SnGeSe2, sheet, +4.8% biaxial strain in its plane
functional: PW91
m_e*: 0.29 m_0